Task: estimate the r2SCAN+rVV10 result for RbAgTeCl6 (space group P312).
Answer: V_zz(Te) -0.37 ×10²¹ V/m², η_Q(Te) 0.00, V_zz(Cl) 15.9 ×10²¹ V/m², η_Q(Cl) 0.31, magnitude of C_Q(Cl) 31.3 MHz and highest Cl NQR frequency 15.9 MHz

Task: estimate the r2SCAN result for tetragonal Zr2PdPtCu2Al2 (space group No. 115).
Answer: ε_2^inter(3 eV) 11 and ε_2^inter(5 eV) 14

Task: estimate the r2SCAN result for rhombohedral LaMg2Zn2Sn2 (space group No. 166).
Answer: magnitude of C_Q(Mg) 1.84 MHz, highest Mg NQR frequency 0.552 MHz, V_zz(Zn) -1.67 ×10²¹ V/m², η_Q(Zn) 0.00, magnitude of C_Q(Zn) 4.94 MHz and highest Zn NQR frequency 1.48 MHz

Q: What does r2SCAN+rVV10 give for rhombohedral Ge2Te3 (space group No. 166)?
A: The g(E_F) is 0.52 per eV per atom.